Simulation summary

Within r2SCAN, Pd$_6$Ge$_2$Si (P$\bar{6}$) is found to have a formation energy from the elements of -0.6 eV per atom.
Within rSCAN, B2 PdTi (Pm-3m) (remark: doubtful: it includes the strain energy of another functional's geometry) is found to have a formation energy from the elements of -0.5 eV per atom.
Within PBE, Ge$_{11}$Si$_3$ (Cm) (remark: doubtful: it includes the strain energy of another functional's geometry) is found to have a formation energy from the elements of 0.0 eV per atom.
CoCu (Cmmm) was studied in PET-OMat-S (machine-learned potential), where its formation energy from the elements equals 0.2 eV per atom.